Computed values

| compound | symmetry | system | theory | result |
|---|---|---|---|---|
| Hf2ZnC | P63/mmc | - | PET-OMat-S (machine-learned potential) | average volume per atom 17 Å^3/atom |
| BeZn3Se4 | P-43m, cubic | -1.5% uniaxial strain along [001] | LDA | direction-averaged hole mass m_h (harmonic mean) 0.317 mₑ |
| CaAl2Te4 | I422, tetragonal | +2% biaxial strain in the (110) plane | LMBJ | electron effective mass m* 0.34 mₑ |
| Ta4TiAl3 | Fmmm | - | optPBE-vdW | formation energy per atom -0.2 eV per atom |